Simulation summary

crystal	space group	case	functional	remark	result
thiourea (CH4N2S)	Pnma	at 8 GPa	HSE06+D3	doubtful	hole effective mass (harmonic mean over directions) 0.899 m₀
chlorothiazide form I (C7H6ClN3O4S2)	-	biaxial ε∥ = +0.5%, (001) plane	rVV10	doubtful	hole effective mass (harmonic mean over directions) 5.223 m₀
Ge2TeS3	No. 5	+1% strain along [010], no Poisson relaxation	revTPSS	doubtful	hole effective mass (harmonic mean over directions) 0.725 m₀
carbon disulfide (CS2)	No. 136	pressurized to 0.5 GPa	r²SCAN+rVV10	doubtful	hole effective mass (harmonic mean over directions) 0.983 m₀
Cd5HgSSe5	P3m1	-	HLE17	-	hole effective mass (harmonic mean over directions) 0.352 m₀
Al2InP2As	No. 156	constrained to the GaAl2P2As lattice	PBEsol	-	hole effective mass (harmonic mean over directions) 0.286 m₀
CH8N4O4Te	No. 2	-	r²SCAN+D3(BJ)	-	hole effective mass (harmonic mean over directions) 2.629 m₀
H6SeSBr2	No. 160	biaxial ε∥ = +1%, (0001) plane	rev-vdW-DF2	doubtful	hole effective mass (harmonic mean over directions) 0.814 m₀
KTlO	C2/m	+1.6% uniaxial strain along [100], other dimensions held	vdW-DF	-	hole effective mass (harmonic mean over directions) 2.049 m₀; strain energy Es 0.583 meV atom⁻¹; tension-positive uniaxial stress 0.418 GPa
KNbO3	P4mm	+1.8% shear strain between [110] and [001]	PBEsol	doubtful	hole effective mass (harmonic mean over directions) 1.474 m₀
Ba4SbTe2I	No. 139	-	LDA	-	hole effective mass (harmonic mean over directions) 0.289 m₀
ScCsTe2	No. 194	constrained to the RbScTe2 lattice	PBEsol	-	hole effective mass (harmonic mean over directions) 0.331 m₀; G_VRH 20.56 GPa; modulus of elasticity (Hill average) 52.79 GPa; C11 57.43 GPa; C12 27.14 GPa
AuSr2AsO6	No. 12	under biaxial strain of +1.5% in the (010) plane, other dimensions fixed	mBJ	-	hole effective mass (harmonic mean over directions) 3.447 m₀
UCu4O5	No. 87	-	LDA	doubtful	hole effective mass (harmonic mean over directions) 2.313 m₀
C4I2F6Te	C2/c	-	AM05	doubtful	hole effective mass (harmonic mean over directions) 7.321 m₀
Cs4CdZnGe2	C2/m	on the lattice of Cs4CdZnPb2	r2SCAN	doubtful	hole effective mass (harmonic mean over directions) 0.873 m₀